DFT results

| Crystal | Space group | Functional | Result |
|---|---|---|---|
| Cs₂Pr₂PaSe₆ | C2/m | r²SCAN+rVV10 | me* at 20° from the (100) plane normal 1.1 m_0; conduction-band effective mass along b 1.3 m_0; electron m* at 20° relative to the c axis 1.9 m_0 |
| La2Au3GaAl4 | P-4m2 | r²SCAN | G 45.0 GPa; elastic modulus 117 GPa; Poisson coefficient 0.30; density ρ 8.41 g cm⁻³; incompressibility K 98.6 GPa; elastic anisotropy index Aᵁ 0.25 |
| Zr₂AuGa₂ | P4/mbm | r²SCAN | zirconium 4d occupation number per atom 3.1; occupied Zr 4d band center relative to the Fermi level -2.09 eV; gold 5d occupation number per atom 9.4; occupied Au 5d band center relative to the Fermi level -5.44 eV; gallium 4s occupation number per atom 1.1; occupied Ga 4s band center relative to the Fermi level -7.31 eV |
| HfMo₂Mn₉ | Cm | r²SCAN | hafnium 5d occupation number per atom 3.2; occupied Hf 5d band center relative to the Fermi level -2.18 eV; molybdenum 4d occupation number per atom 5.4; occupied Mo 4d band center relative to the Fermi level -2.15 eV; manganese 3d occupation number per atom 5.7; occupied Mn 3d band center relative to the Fermi level -2.79 eV |
| C₅H₁₂ClGaO | P2₁/c | r²SCAN+rVV10 | shortest H–C distance 1.09 Å; shortest C–O distance 1.46 Å; shortest Ga–O distance 1.91 Å; shortest Ga–Cl distance 2.20 Å |
| USe₂I₂ | P1̄ | r²SCAN+rVV10 | electron effective mass m* (in-plane) 20 m_0; electron DOS effective mass 8.6 m_0; Nc at room temperature 6.3e+20 cm^-3; energy separation to the next conduction band of the same spin 0.01 eV; hole effective mass 36 m_0; in-plane effective mass of holes 46 m_0 |
| CoMn₄O₈ | C2/m | r²SCAN+U | Fermi-level DOS projected onto Co 3d orbitals (per eV per Co atom) 0.001; Fermi-level DOS projected onto Mn 3d orbitals (per eV per Mn atom) 0.028; Fermi-level DOS projected onto O 2p orbitals (per eV per O atom) 0.012 |
| Ni₆GaSe₂ | I4mm | r²SCAN | K0 132 GPa |
| LaNbN2 | Pnma | r²SCAN | interband ε2 at 0.5 eV 65; interband ε2 at 0.75 eV 28; interband ε2 at 1 eV 22; interband ε2 at 1.25 eV 18; interband ε2 at 1.5 eV 16; interband ε2 at 2 eV 9.3 |
| Ti₃NbIr | P1̄ | r²SCAN | lightness (L*) 81; a* -1; CIELAB yellow-blue coordinate b* 5; CIELAB chroma 5 |
| NaAgFeF6 | P42nm | r²SCAN+U shifted to the HSE06 gap | calculated absorption edge offset above Eg 0.18 eV; photon energy at which the direct absorption coefficient reaches 10 μm⁻¹ 2.41 eV; α at 589 nm (direct transitions only) 0.00 per μm; theoretical maximum power conversion efficiency of a 0.5 μm thick solar cell from direct absorption 12.9 % |
| NaMoCl₆ | P4₂/m | HSE | largest absolute integrated magnetization in any Mo atomic sphere 0.70 Bohr magnetons |